DFT results

Crystal; Space group; Theory; Remark; Result
SrMg3Ga2; C2/m; DFT-r2SCAN; −1.67 eV and −2.12 eV on other faces; adsorption energy of OH by r2SCAN -1.63 eV
Na2Hg2Se3; C2/c, monoclinic; DD-RSH-CAM with spin-orbit coupling; -; calculated band gap 1.48 eV